{"formula": "reaction Ta((CH3)3CN)(N(CH3)2)3* → Ta((CH3)3CN)(N(CH3)2)2* + N(CH3)2* on Si-terminated TaSi2(10-12)", "xc": "RPBE//rev-vdW-DF2", "energy of the transition state relative to the gas-phase reactant [eV]": 0.92}
{"formula": "α-cristobalite SiO₂(101) with 4.9 NH₂/nm²", "case": "reaction N-H* + Si2Cl6 → N-Si(SiCl3)Cl2* + HCl (first ligand exchange; SiCl3 = trichlorosilyl), periodic surface cell, 1.63 nm²", "xc": "transition-state theory on HSE06-D3(BJ)//r2SCAN+rVV10", "remark": "r2SCAN+rVV10 missed its lab check on barriers; a higher saddle may lie on the way; the products lie above the transition state; the surface is metastable, as it has a lower form", "log10 of the rate of crossing the barrier in s⁻¹ (from the gas at 1 Torr, per free site, 300 °C)": 4.4, "log10 of the rate of crossing the barrier in s⁻¹ (from the gas at 1 Torr, per free site, 400 °C)": 3.6, "log10 of the rate constant of crossing the barrier in s⁻¹ (from the adsorbed state, 100 °C)": 8.4, "log10 of the rate constant of crossing the barrier in s⁻¹ (from the adsorbed state, 200 °C)": 9.3, "log10 of the rate constant of crossing the barrier in s⁻¹ (from the adsorbed state, 300 °C)": 10.0, "log10 of the rate constant of crossing the barrier in s⁻¹ (from the adsorbed state, 400 °C)": 10.4}
{"formula": "InGaZnO₄ (amorphous)", "case": "Ga atom (bonded to 4 O; to 5 O without the defect; 2.30 Å from the defect) at an O vacancy (charge 0; the missing O was bonded to 2 Ga and 1 Zn; nearest metals Ga at 2.3 Å, Zn at 2.7 Å, Ga at 3.1 Å, Ga at 3.2 Å and Zn at 3.5 Å)", "xc": "DFT (r2SCAN)", "remark": "such values missed their lab check; a learned potential made the glass; includes a lasting rearrangement of the glass", "quadrupole coupling C_Q of ⁷¹Ga [MHz]": 52.9, "field-gradient asymmetry η": 0.42}
{"formula": "reaction Al(C2H5)3Cl* + TiCpCl2* → Ti(C2H5)CpCl2* + Al(C2H5)2Cl* on Al-terminated γ-TiAl(110)", "xc": "harmonic transition-state theory on optB88-vdW//rev-vdW-DF2", "remark": "the same calculation in rev-vdW-DF2 missed its lab check on barriers; a lower path, on which other bonds change too, may exist; only an estimate, as no saddle converged; further bonds break past the saddle", "log10 of the forward rate constant in s⁻¹ (200 °C, per site at unit coverages)": -3.0, "log10 of the forward rate constant in s⁻¹ (300 °C, per site at unit coverages)": -0.3, "log10 of the forward rate constant in s⁻¹ (400 °C, per site at unit coverages)": 1.5, "log10 of the backward rate constant in s⁻¹ (300 °C, per site at unit coverages)": 2.6}
{"formula": "m-hafnium(IV) oxide", "case": "interstitial B, charge 0, spin 1/2, about C1 symmetry, nucleus: Hf with 7 O at 2.10 to 2.21 Å and 1 B at 2.36 Å, 2.36 Å from the atom with the most spin", "xc": "r2SCAN on HSE06 geometries", "remark": "this charge is never the stable one", "net spin on the atom (in its Voronoi cell) [electrons]": 0.210}
{"formula": "the gas-phase reaction HfF(OH)3 → HfF(OH)2 + OH", "xc": "a collision-limit estimate on ωB97M-V//PBE0-D3(BJ)", "remark": "not checked against measurements", "log10 of an upper bound on the high-pressure rate constant in s⁻¹ (200 °C)": -42.5, "log10 of an upper bound on the high-pressure rate constant in s⁻¹ (300 °C)": -32.1, "log10 of an upper bound on the high-pressure rate constant in s⁻¹ (400 °C)": -24.8}
{"formula": "β-moly disilicide", "case": "P substitutional on Si, chemical potentials referenced to the elemental phases", "xc": "rev-vdW-DF2 with HSE06 band edges", "remark": "an unsure finite-size correction; not checked against measurements", "formation energy with Fermi level in mid gap [eV]": 0.87, "most stable charge with Fermi level in mid gap [e]": 1}
{"formula": "non-crystalline Al₂O₃ with 7.2 surface OH groups per square nanometer", "case": "reaction Mo(CO)6 → Mo(CO)5* + CO at a full inhibitor layer of 1-octanethiol (bound by OctSH + OH* → C8H17S* + H2O; 4.5 per nm²), lateral cell area 1.11 nm², under 10 Pa of gas", "xc": "transition-state theory on optB88-vdW//r2SCAN+rVV10", "remark": "not checked against measurements; from a constrained structure, not a true saddle; one patch of a glass that a learned potential made; the slab has a lower form; with estimated vibrations", "log10 of the rate constant of the reaction from the adsorbed state in s⁻¹ (250 °C)": -33.1}